{"compound": "the reaction BH* → B* + H* on Rh(111)", "method": "harmonic transition-state theory on rev-vdW-DF2", "remark": "this method missed its lab check on barriers", "log10 of the forward rate constant in s⁻¹ (200 °C)": 8.3, "log10 of the forward rate constant in s⁻¹ (300 °C)": 9.2, "log10 of the forward rate constant in s⁻¹ (400 °C)": 9.7, "log10 of the backward rate constant in s⁻¹ (300 °C, per site at unit coverages)": 10.4}
{"compound": "MoO2I2* + Al* -> MoO2I* + AlI* on Mo (110)", "method": "harmonic transition-state theory on r²SCAN+rVV10//rev-vdW-DF2", "remark": "the same calculation in rev-vdW-DF2 missed its lab check on barriers", "log10 of the forward rate constant in s⁻¹ (200 °C, per site at unit coverages)": 4.1, "log10 of the forward rate constant in s⁻¹ (300 °C, per site at unit coverages)": 5.6, "log10 of the forward rate constant in s⁻¹ (400 °C, per site at unit coverages)": 6.7}
{"compound": "surface reaction CCHCHCHC_ads → CCHCCHC_ads + H_ads on single-crystal Ru(0001)", "method": "harmonic transition-state theory on optB88-vdW//rev-vdW-DF2", "remark": "the same calculation in rev-vdW-DF2 missed its lab check on barriers", "log10 of the forward rate constant in s⁻¹ (200 °C)": 1.2, "log10 of the forward rate constant in s⁻¹ (300 °C)": 3.3, "log10 of the forward rate constant in s⁻¹ (400 °C)": 4.8, "log10 of the backward rate constant in s⁻¹ (300 °C, per site at unit coverages)": 8.0}
{"compound": "the reaction AlH2(N(CH3)3)* → AlH(N(CH3)3)* + H* on Ir(111)", "method": "harmonic transition-state theory on r²SCAN+rVV10//rev-vdW-DF2", "remark": "the same calculation in rev-vdW-DF2 missed its lab check on barriers", "log10 of the forward rate constant in s⁻¹ (200 °C)": 11.9, "log10 of the forward rate constant in s⁻¹ (300 °C)": 12.2, "log10 of the forward rate constant in s⁻¹ (400 °C)": 12.3}